DFT results

Q: What does LDA give for Sr2HfNbO6 in P4/mmm (+1.5% uniaxial strain along [110])?
A: The density of states N(E) averaged over approximately E<sub>F</sub> ± 0.2 eV is 0.244 states/eV per atom, the ΔE vs. the undeformed cell is 2.986 meV/atom and the longitudinal stress in uniaxial tension (+) or compression (−) is 4.985 GPa.